DFT results

amorphous SiO2 with 4.1 OH per nm², reaction O-H* + O-Zr(C5H5)(NMe2)2* → (O)2Zr(C5H5)(NMe2)* + HNMe2 (later ligand exchange; following O-H* + ZrCp(NMe2)3 → O-Zr(C5H5)(NMe2)2* + HNMe2; the grafted Zr is bonded to one O of the surface), 1.45 nm² cell by transition-state theory on rev-vdW-DF2//r2SCAN+rVV10 (remark: r2SCAN+rVV10 missed its lab check on barriers; one patch of a glass that a learned potential made) -> log10 of the rate constant of crossing the barrier in s⁻¹ (100 °C) 8.9, log10 of the rate constant of crossing the barrier in s⁻¹ (200 °C) 9.7, log10 of the rate constant of crossing the barrier in s⁻¹ (300 °C) 10.3, log10 of the rate constant of crossing the barrier in s⁻¹ (400 °C) 10.6
Na₂Si₂O₅ in the amorphous state, reaction Na-O + H2O → Na-OH + H-O of one molecule with one Na-O bond, at one typical 2.23 Å bond of the attacked NaO5 unit, leaving-group O attached to 1 Si and 3 Na, its other bonds at 97°, 97° and 134° to this one by PBE0-D3(BJ) on r2SCAN+rVV10 geometries (remark: the same calculation in r2SCAN+rVV10 missed its lab check on reaction energies; a learned potential made the glass; other bonds change too; the search is unsure in glasses with a metal; the attacked bond doesn't fully break) -> reaction energy (from the free gas and the empty glass, negative if favourable) 0.49 eV
amorphous InGaZnO4, O atom (bonded to 2 In and 2 Ga; 3.00 Å from the defect) at an O vacancy (charge 0; the missing O was bonded to 1 In, 1 Ga and 1 Zn; nearest metals In at 1.4 Å, Ga at 1.6 Å, Zn at 2.3 Å, Zn at 2.8 Å and Zn at 3.0 Å) by r2SCAN (remark: not checked against measurements; a learned potential made the glass; with the core hole its sign may differ) -> initial-state O 1s binding-energy shift (relative to its element's mean in the defect-free film) 0.01 eV, initial-state O 1s binding-energy shift (relative to the same atom without the defect) 0.11 eV
aqueous conversion of [VOCl2(OH)(H2O)]⁻ (distorted trigonal bipyramidal, doublet) to [VOCl2(OH)]⁻ (tetrahedral, doublet), water gained or lost referenced to the liquid by r2SCAN-D4/SMD//B3LYP-D4 with no outer waters (remark: not checked against measurements) -> standard Gibbs energy change at 25 °C 16.5 kJ/mol
isolated Ru adatom on Cu(100) with 25% Ni in the top layer by PBEsol (remark: not checked against measurements; the added element's arrangement is assumed) -> hopping diffusion barrier in the easiest direction 1.301 eV, barrier for exchange with a surface atom 0.689 eV
AlSb, O in an interstitial position, charge state -2, free-carrier scattering neglected by PBEsol (partly with r2SCAN force constants) + T-matrix and Boltzmann transport (remark: the same calculation in r2SCAN missed its lab check on dopants that give free carriers; the defect's scattering is probably a little low) -> lattice thermal conductivity at 300 K (1e17 defects/cm³) 40.6 W/(m K), lattice thermal conductivity at 300 K (1e18 defects/cm³) 39.6 W/(m K), lattice thermal conductivity at 300 K (1e19 defects/cm³) 32.7 W/(m K), lattice thermal conductivity at 300 K (1e20 defects/cm³) 16.5 W/(m K), lattice thermal conductivity at 300 K (1e21 defects/cm³) 6.30 W/(m K)
buckled-dimer p(2×2) phase of the clean Si₀.₅Ge₀.₅ (100) face, SiCl4 adsorbed, lateral cell area 1.22 nm², under 10 Pa of gas by transition-state theory on rev-vdW-DF2//r2SCAN+rVV10 (remark: not checked against measurements; one random arrangement of the alloy) -> log10 of the equilibrium fractional coverage by the intact molecule, ignoring reactions (250 °C) -8.3
second intermediate in the aqueous cleavage of the Ge-Ge bond of GeH2F-GeH3 (a cluster model of germanium) by OH⁻, 3 further explicit waters, etchant at 1 mol/L, associative path; at this point: with the bond broken and a new group on the center by B3LYP-D4/C-PCM -> Ge-Ge distance (bond to the leaving group) 4.309 Å, Ge-O distance (new bond) 1.784 Å, angle between the new bond and the bond to the leaving group 45 degrees